crystal; symmetry; case; method; remark; result
cubic Y₂O₃; -; Zr_Y-Oᵢ complex, charge -1, on the Y site with 6 O at 2.25 to 2.33 Å, atom: Y with 7 O at 2.25 to 2.45 Å, 2.3 Å from the defect; PBEsol ΔSCF on r2SCAN geometries; such values missed their lab check, which had only other elements; "yttrium 3d core-electron binding energy minus its value at the same site in the defect-free lattice -0.31 eV; Y 3d core-level shift with respect to the site-averaged pristine bulk value -0.33 eV"
fluorite CaF₂; -; Y_Ca-V_Ca complex, charge -1, atom: Y with 8 F at 2.18 to 2.32 Å, part of the defect; HSE06 ΔSCF on r2SCAN geometries; such values missed their lab check, which had only other elements; ΔE_B(Y 3d) relative to Y_Ca (q = +1) -1.10 eV
ordered Hf₀.₅Zr₀.₅O₂; Pc; Mg_Hf-Y_Zr complex, polar orthorhombic phase, Hf and Zr in alternate (001) planes, charge -1, atom: Y with 8 O at 2.21 to 3.04 Å, part of the defect; r2SCAN ΔSCF; such values missed their lab check, which had only other elements; "ΔE_B(Y 3d) relative to Y_Hf (q = -1) 0.40 eV; initial-state contribution to the Y 3d core-level shift relative to substitutional Y on the Hf site in charge state -1 0.45 eV; final-state contribution to the Y 3d core-level shift relative to Y on the Hf site in charge state -1 -0.05 eV"
A-La₂O₃; -; Y_La-V_O complex, charge 0, on the O site with 6 La at 2.73 Å, atom: Y with 6 O at 2.22 to 2.80 Å, part of the defect; PBEsol ΔSCF on r2SCAN geometries; "such values missed their lab check, which had only other elements; less sure, as charge may have moved towards the hole"; ΔE_B(Y 3d) relative to Y_La (q = 0) -0.49 eV
monoclinic HfO2; P21/c; Y on Hf's site next to interstitial Cu, charge -2, atom: Y with 7 O at 2.15 to 2.36 Å, part of the defect; PBEsol ΔSCF on r2SCAN geometries; such values missed their lab check, which had only other elements; ΔE_B(Y 3d) relative to Y_Hf (q = -1) -0.12 eV